DFT results

Al2AsSb [P3m1]; DFT-PBEsol (remark: doubtful: the gap is so narrow that the bands may be inverted); me* 0.10 m0
beta-diantimony tetroxide, +1.6% [001] uniaxial strain, lateral dimensions fixed; DFT-PBEsol; me* 0.80 m0
magnesium chloride [P42/mnm]; DFT (LDA); me* 0.35 m0
silver thorium nitride Ag2ThN2 [P-3], external pressure of 6 GPa; DFT-r2SCAN; me* 0.51 m0
lead tin titanium oxide Pb3SnTi2O9 [Pmm2]; revTPSS; me* 0.72 m0
HfPtS4 [P2/m], -2.4% biaxial strain in the (100) plane; r2SCAN+rVV10; me* 0.43 m0
Cd3Br4Cl2 [P-1], -3.6% biaxial strain in the (100) plane, other dimensions held; DFT (LDA); me* 0.24 m0
Cs2S3 [Cmc21]; GLLB-SC; me* 0.75 m0